{"compound": "w-aluminium nitride", "system": "Ti_Al-Mg_Al associate, most favourable atomic arrangement for each defect charge", "method": "HSE06", "remark": "not checked against measurements", "relaxation volume in charge state 0 [Å^3]": 7.1, "strain derivative of the formation energy in charge state 0 under tensile biaxial strain in the (001) plane [meV/%]": -193, "dE_f/dε (uniaxial stress ∥ [100], tensile ε > 0, q = 0) [meV/%]": -68}
{"compound": "clean RuAl(110) surface", "system": "C atom (bonded to H and 2 C, and to Ru of the surface; one of 4 alike) of intact adsorbed phenol, adsorbed at an areal density of 1.00/nm²", "method": "r2SCAN ΔSCF on r2SCAN+rVV10 geometries", "remark": "not checked against measurements", "core-level C 1s binding-energy shift (relative to C bonded to H and 2 C in gaseous phenol, a weighted mean over 5 such atoms, after adding the adsorbate-free surface's work function) [eV]": -1.26, "initial-state part of the C 1s shift (relative to C bonded to H and 2 C in gaseous phenol, a weighted mean over 5 such atoms, after adding the adsorbate-free surface's work function) [eV]": 1.55, "final-state (screening) part of the C 1s shift (relative to C bonded to H and 2 C in gaseous phenol, a weighted mean over 5 such atoms, after adding the adsorbate-free surface's work function) [eV]": -2.81}
{"compound": "a shorted capacitor of wurtzite Al0.86Sc0.14N (0001) between Al(111) electrodes", "system": "8 cation planes thick, ordered alloy with zigzag chains of the rarer cation, fcc Al strained to fit the film, abrupt single-domain model, at the interface that the polarization points away from", "method": "r2SCAN+rVV10", "remark": "not checked against measurements; an electrode reconstructed", "interplanar distance from the film's interfacial cation layer to the nearest electrode plane [Å]": 2.77, "buckling of the first electrode layer [Å]": 1.87, "net Bader charge on the half of the electrode adjacent to the interface [e/nm²]": 6.38, "mean Bader charge q_Bader of the film's outermost N [e]": -2.35, "largest outward offset of the film's N from its terminal cation layer [Å]": 0.60}
{"compound": "amorphous In-Ga-Zn oxide (In:Ga:Zn = 1:4:1)", "system": "O atom (bonded to 3 Ga at 1.86 to 1.96 Å), defect-free, quenched sample 5", "method": "HSE06 on r2SCAN geometries", "remark": "such values missed their lab check; a learned potential made the glass", "¹⁷O quadrupolar coupling constant C_Q [MHz]": 6.20}
{"compound": "amorphous Ga-Zn oxide (Ga:Zn = 1:1)", "system": "O atom (bonded to 2 Ga and 1 Zn; 2.94 Å from the defect) at an O vacancy (charge 0; the missing O was bonded to 1 Ga and 3 Zn; nearest metals Zn at 1.6 Å, Ga at 1.6 Å, Zn at 1.8 Å, Ga at 3.0 Å and Zn at 3.0 Å)", "method": "r²SCAN", "remark": "not checked against measurements; a learned potential made the glass; with the core hole its sign may differ", "initial-state contribution to the O 1s binding energy shift from the average over O atoms in the defect-free film [eV]": -0.14, "initial-state O 1s core-level shift (CLS) from the same atom's binding energy in the pristine structure [eV]": -0.13}
{"compound": "monolayer WSe2 capped with amorphous HfO2", "system": "O vacancy (charge +2; 4.2 Å into the amorphous HfO2 from the interface; nearest its centre are O at 1.1 Å, O at 1.9 Å and Hf at 2.0 Å) in a stack", "method": "PBEsol on HSE06+D3(BJ) geometries", "remark": "atoms' shifts narrowly missed their lab check; one small model of the interface; atoms move off their sites", "defect-induced chemical shift of the oxygen 1s binding energy (initial state, one atom, lower-valued of 2 environments at 3.3 Å from the defect centre) [eV]": 0.07, "initial-state O 1s core-level shift (CLS) in binding energy due to the defect for a single atom at 3.3 Å from its centre (higher in value of 2 inequivalent sites there) [eV]": 0.57, "initial-state contribution to the defect-induced O 1s binding-energy shift of an atom 3.4 Å from the defect's center [eV]": 0.36, "initial-state contribution to the defect-induced O 1s binding-energy shift of an atom 3.6 Å from the defect's center [eV]": 0.74, "initial-state contribution to the defect-induced Hf 4f binding-energy shift of an atom 3.7 Å from the defect's center [eV]": 0.18}
{"compound": "H interstitial near the amorphous SiO2/monolayer MoS2 interface", "system": "at a depth of 0.4 Å inside the single-layer MoS2 measured from interface 2, with 1 O bond(s) in the +1 charge state and 1 S bond(s) in the -1 charge state", "method": "HSE06+D3(BJ)", "remark": "one site in one model; not converged with the cell's size; its depth differs with its charge; this method missed its lab check", "U_eff (q = 0) [eV]": 0.23}
{"compound": "N2O* dissociating to NO* + N* on Ru(0001) at 1.9 chd/nm²", "system": "1.59 nm² cell, chd: 1,3-cyclohexadiene", "method": "rev-vdW-DF2", "stretched N–N distance of the dissociating bond in the transition state [Å]": 1.68, "absolute value of the transition-state imaginary frequency, frozen slab [cm-1]": 329, "net adsorbate charge at the transition state from Bader analysis [e]": -1.30, "zero-point energy correction to the forward activation energy [eV]": -0.02}
{"compound": "Si-O hydrolysis step in acidic wet etching of SiO2 (modeled by the Si(OH)F2-OSiH3 cluster) with aqueous H3O⁺", "system": "4 additional explicit water molecules, 1 M etchant, associative mechanism", "method": "ωB97M-V/C-PCM//B3LYP-D4", "remark": "this method missed its lab check; in ωB97M-V/SMD it lies below a neighboring minimum, so is no barrier from that side; probably too high, as the hydronium must stay beside the bond", "G_rel of the 2nd TS (H transfer, 25 °C, reference: reactants at infinite separation) [kJ mol⁻¹]": 63.8, "ΔG(TS3, H transfer) vs. separated reactants at 25 °C [kJ mol⁻¹]": 67.3}
{"compound": "bixbyite diindium trioxide", "space_group": "Ia-3, #206", "system": "Ti_In-C_O associate, charge +2, spin 1/2, on the In site with 6 O at a mean 2.19 Å, about C1 symmetry, nucleus: Ti with 5 O at 1.97 to 2.07 Å and 1 C at 1.99 Å, part of the defect, 1.99 Å from the atom with the most spin", "method": "PBEsol on HSE06 geometries", "remark": "not checked against measurements", "CQ(⁴⁷Ti) [MHz]": -35.5}
{"compound": "bare Ir(111) surface", "system": "ordered monolayer of the carboxylic acid C9H18O2 (R-COOH → RCOO* + ½ H2, R = octyl), molecular coverage 5.24 nm⁻², 1 per periodic cell", "method": "optB88-vdW on rev-vdW-DF2 geometries", "remark": "not checked against measurements; noisy by about 0.05 eV", "work function Φ of the uncoated substrate [eV]": 5.77}
{"compound": "H–Si(111) (one H on each surface Si)", "system": "ordered monolayer of the alkene C9H10 (Si-H* + R-CH=CH2 → Si-CH2CH2R*, R = benzyl), molecular coverage 3.13 nm⁻², 2 per periodic cell", "method": "r2SCAN+rVV10 on rev-vdW-DF2 geometries", "remark": "not checked against measurements", "energy change per molecule on reaction of the gas with the uncoated surface (negative if energy is released) [eV]": -1.89}